With DFT-r2SCAN, we obtain for BaSr7Rh8Te8O48 (C2) a ΔH$_f$ of -1.61 eV atom⁻¹.

Calculations on Zn$_3$BeS$_4$ (I-42m) with DFT-HSE06 yield a net magnetic moment μ of 0.00 Bohr magnetons per atom.

Calculations on ZrRh7 (Fm-3m) with DFT-r2SCAN yield a root-mean-square Fermi speed ⟨v_F²⟩^(1/2) of 5.37 10⁵ m/s, an unscreened plasma frequency along a of 6.63 eV, an intraband plasma frequency for b-axis polarisation of 6.63 eV and a Drude plasma frequency for E ∥ c of 6.63 eV.

Calculations on dolomite-type barium titanium borate with DFT-HSE06 yield a calculated minimum direct band gap of 4.36 eV, a density of 4.16 g/cm3 and an E$_{hull}$ (compound itself excluded from the hull) of 1 meV atom⁻¹.